We ran PBEsol+DMFT on VCoGe [F-43m] and found that its largest lasting moment of a d shell in the paramagnet is 0.022 μB and its largest instantaneous moment of a d shell is 1.847 μB. When a neutral Y vacancy (VY) (20-fold site) in Y3Ir7Ni2 [C2/m] (36-atom supercell, elemental reference states) is calculated with r2SCAN+SOC (remark: doubtful: it includes the strain energy of another functional's geometry), the defect formation energy is 5.6 eV. When a neutral Ca vacancy (VCa) in CaCuZnAl [R3m] (cell size N_atoms = 32) is calculated with r2SCAN, the mean outward shift of the defect site's first shell of neighbours is -0.027 Å and the largest shift of a host atom is 0.676 Å. When a neutral S vacancy (site 1 of 2) in BaCu2S2 [Pnma] (40-atom cell, from the pure elements) is calculated with PBEsol, the defect formation energy is 3.5 eV. We ran MACE-MPA-0 (machine-learned potential) on Ta3Nb2Pt [Cmmm] and found that its elastic Debye temperature is 283.0 K. When a Ga-for-Zn substitution (GaZn) in Ca5ZnO6 [C2/m] (1-in-4 replacement) is calculated with PBEsol, the net spin moment of the cell is 1 μB and the largest spin moment on one atom is 0.303 μB. We ran HSE06 on a neutral Zn vacancy (VZn) in CaZnSi [P63/mmc] (24-atom supercell, elemental reference states) (remark: doubtful: it includes the strain energy of another functional's geometry) and found that its defect formation energy is 1.8 eV. When a neutral Co vacancy (Vac_Co) in VRuCoSi3 [R3m] (cell size N_atoms = 24) is calculated with PBEsol, the density of states within about 0.4 eV of the Fermi level is 0.597 states/eV per atom. When the (110) surface of Pd8Cu [I4/mmm] (11.5 Å film) is calculated with r2SCAN, the density of states within about 0.2 eV of the Fermi level is 1.506 states/eV per atom. We ran rMGGAC on the (110) facet of BeO [F-43m] (t_film = 8.1 Å) and found that its ionization potential is 7.7 eV. When CaAg6Al6 [C2/m] is calculated with optPBE-vdW, the density of states within about 0.4 eV of the Fermi level is 0.298 states/eV per atom. When a freestanding sheet of LaH2I [R-3m] (1-layer) is calculated with optB88-vdW, the electron affinity is 3.8 eV. When a neutral S vacancy (VS) (site 2 of 4) in WMo3S4Te4 [Cm] (24-atom supercell, elemental reference states) is calculated with HSE06 (remark: doubtful: it includes the strain energy of another functional's geometry), the defect formation energy is 3.4 eV. When Tl5AgO2S [P4/mmm] is calculated with MS0, the energy of formation is -0.2 eV per atom. When a neutral In vacancy (VIn) (site 1 of 3) in SrPd6In6 [C2/m] (26-atom supercell, elemental reference states) is calculated with r2SCAN, the defect formation energy is 0.2 eV. We ran HSE06 on a freestanding sheet of MoSeTe [P63mc] (2-layer) (remark: doubtful) and found that its ionization potential is 5.9 eV. When a freestanding sheet of VPtS2Se2 [C2/m] (2-layer) is calculated with PBEsol+DMFT, the largest lasting moment of a d shell in the paramagnet is 0.811 μB, the largest instantaneous moment of a d shell is 1.941 μB and the mass enhancement of the quasiparticles is 1.681. We ran LDA on a neutral I vacancy (VI) (site 2 of 2) in β-BiI (supercell of 24 atoms, under bismuth-rich conditions) and found that its defect formation energy is 1.1 eV. We ran PBEsol on ZrNiBi [F-43m] and found that its Poisson's ratio (Hill average) is 0.328, its longitudinal speed of sound in a polycrystal is 4.191 km/s, its transverse speed of sound in a polycrystal is 2.120 km/s and its elastic Debye temperature is 261.4 K. We ran r2SCAN on the (0001) facet of Au3Sb2 [P-3m1] (t_film = 8.2 Å) (remark: doubtful: it includes the strain energy of another functional's geometry) and found that its surface energy is 1.0 J/m². We ran MACE-MPA-0 (machine-learned potential) on an As-for-O substitution (AsO) (site 3 of 4) in Bi2Al4O9 [Pbam] (1-in-18 replacement) and found that its substitution energy is 7.7 eV. When Cu substituting for Pt (4-fold site) in Y2Pt3ZnGa4 [C222] (1 in 9) is calculated with MS-PBEl, the density of states within about 0.4 eV of the Fermi level is 0.481 states/eV per atom. We ran PET-MAD-S 1.6 (machine-learned potential) on the (100) surface of Zr3CP [Cmcm] (6.9 Å film) and found that its surface energy is 2.6 J/m². When a neutral O vacancy (VO) (1-fold site) in β-FeSO4 (cell size N_atoms = 48) is calculated with r2SCAN+rVV10, the net spin moment of the cell is 32 μB and the largest spin moment on one atom is 3.531 μB.